Compound; Space group; Functional; Result
intermetallic BaIrAl₃; Pm-3m, #221; r²SCAN; "average QTAIM charge of Ba 0.88 e; average QTAIM charge of Ir -4.91 e; average QTAIM charge of Al 1.34 e"
intermetallic FeNi₅Zn₄; P4/mmm, #123; r²SCAN; "ωp 5.49 eV; vF,rms 6.30 ×10⁵ m/s; product of resistivity and mean free path 11.6 ×10⁻¹⁶ Ω m²; ħω_p,min 5.19 eV; plasma frequency along the direction where it is highest 6.04 eV; resistivity scaling figure of merit ρλ for the best axis 11.1 ×10⁻¹⁶ Ω m²"
Ta4VW3; Pmmm; r²SCAN; "D(EF) with spin-orbit interaction 0.76 per eV per atom; cohesive energy with SOC 7.27 eV/atom"
C18H28N2O9; C2; r2SCAN+rVV10; "mh* (∥ b) 6.0 m_e; hole effective mass at 7° from [10−1] 8.5 m_e; hole effective mass at 25° from [101] 11 m_e"
BaGdFe₂O₅ (barium gadolinium iron oxide); Pmma, #51; r2SCAN+U; "rigidity modulus 61.5 GPa; Young's modulus 161 GPa; Poisson coefficient 0.31; crystal density 6.78 g/cm³; hydrostatic bulk modulus 135 GPa; universal anisotropy factor AU 0.93"
C₉H₁₄BrNO; Cc, #9; r2SCAN+rVV10; "shortest C–H bond length 1.09 Å; shortest O–N bond length 1.28 Å; shortest C–N bond length 1.30 Å; shortest C–Br bond length 1.97 Å"
γ-Ag₅Zn₈; -; r²SCAN; "11 component of the elastic stiffness tensor in Voigt notation 179 GPa; 12 component of the elastic stiffness tensor in Voigt notation 65.6 GPa; 44 component of the elastic stiffness tensor in Voigt notation 51.0 GPa"
BiMgO₂F; P4mm, #99; r²SCAN; "occupation n_2p per F atom 5.8; occupied F 2p band center relative to the valence band maximum -3.04 eV"
CH3CeO7S; P43; r2SCAN+U; saturation magnetization 0.081 T
Ta2Fe3Co; P63/mmc; r²SCAN; "D(EF) with spin-orbit interaction 0.96 per eV per atom; cohesive energy with SOC 5.68 eV/atom"
Hf3Ti2In; Cmmm; r²SCAN; average volume per atom 20.6 Å³ per atom
TlMnMoF6; P-31c; r2SCAN+U; "Mn-projected spin moment magnitude from a calculation with spin-orbit coupling 4.28 μB; Mo-projected spin moment magnitude from a calculation with spin-orbit coupling 1.77 μB; total ms (with SOC) 8.00 μB per formula unit"
MgMnSnF₆ (magnesium manganese tin fluoride); P312, #149; r2SCAN+U; magnetization M 0.56 Bohr magnetons per atom
Y₃SnC (yttrium tin carbide); Pm-3m, #221; r²SCAN; "bare intraband plasma frequency ħω_p 3.14 eV; energy of the lowest-lying plasmon 10.20 eV; interband absorption onset energy 0.61 eV; solar energy absorption of an opaque layer 56 %; luminous transmittance of a 10 nm thick film 32 %; avg. Im ε_inter for λ from 800 to 2500 nm 11"
GdFeCoSi2; I-4m2; r²SCAN; "occupation n_3d per Co atom 8.0; occupied Co 3d band centre relative to EF -2.02 eV; occupation n_3p per Si atom 3.0; occupied Si 3p band centre relative to EF -3.46 eV"
intermetallic La₃Rh₂Zn; P4/mmm, #123; r²SCAN; "real part of the dielectric constant at a wavelength of 633 nm 3.1; optical dielectric constant (imaginary part, 633 nm) 17"